Calculated properties

Crystal; Symmetry; Case; Theory; Remark; Result
orthorhombic Ca3Fe2O5; Immm, No. 71; -; GGA-PBEsol; doubtful; volume 12 Å³ per atom
MoRh2Al; P4/mmm; -; r²SCAN; -; formation energy -0.7 eV per atom
rhombohedral Pb3Bi2Se6; R-3m, No. 166; -; r2SCAN+rVV10+SOC; -; formation energy -0.5 eV per atom
rhombohedral AgAl4; R-3m, No. 166; cell parameters taken from CoAl4; GGA-PBEsol; -; lowest optical phonon at the zone centre (negative if imaginary) 93.13 cm⁻¹
trigonal Cd2SrO3; P-3m1, No. 164; -; r²SCAN; -; volume 14 Å³ per atom
trigonal Ge2PtS2Te; P3m1, No. 156; -; OFR2; -; volume 19 Å³ per atom
Bi2Sb4O8S; P-1; -; r²SCAN; -; formation energy -1.2 eV per atom
tetragonal NaAlS2; I-42d, No. 122; cell parameters taken from AgAlS2; r²SCAN; without LO-TO splitting; highest zone-center phonon frequency 470 cm⁻¹
chalcopyrite MgSiP2; I-42d, No. 122; -; PBEsol on HSE06 bands + SOC; -; "hole mobility at 300 K (in the basal plane) 217.1 cm²/(V s); hole mobility at 300 K (along c) 349.5 cm²/(V s); hole mobility at 300 K (along the stress) 349.5 cm²/(V s); hole mobility at 300 K (across the stress, on average) 217.1 cm²/(V s)"
cubic Ba4C3F; Pm-3m, No. 221; -; SevenNet-0 (machine-learned potential); doubtful: the cell is unstable against strain in DFT; "shear modulus (Hill average) 18.07 GPa; Young's modulus (Hill average) 47.98 GPa; elastic constant C11 68.80 GPa; elastic constant C12 35.30 GPa; elastic constant C44 19.00 GPa; Poisson's ratio (Hill average) 0.328"
rhombohedral Al2AsSb; R3m, No. 160; -; PET-OMat-S (machine-learned potential); -; bulk modulus 56 GPa
SrAgBi; I41md; -; r2SCAN+D3(BJ); -; density of states within about 0.2 eV of the Fermi level 0.197 states/eV per atom
hexagonal Ti6MoAlC4; P-6m2, No. 187; -; r²SCAN; -; "density 5.056 g/cm³; mean distance to the nearest neighbour 2.228 Å; lattice constant a 3.032 Å; lattice constant c 18.90 Å; mean distance from the Mo site to its 12 nearest neighbours 2.980 Å"
ZrSn2O6; P-31m; -; r²SCAN; -; theoretical smallest direct gap 3.901 eV
orthorhombic Ba4SeTe3; Pmmm, No. 47; under 6 GPa; r2SCAN+D4; without LO-TO splitting; highest zone-center phonon frequency 147 cm⁻¹
tetragonal Ge2Si; I41/amd, No. 141; -; PET-OMat-S (machine-learned potential); -; volume 23 Å³ per atom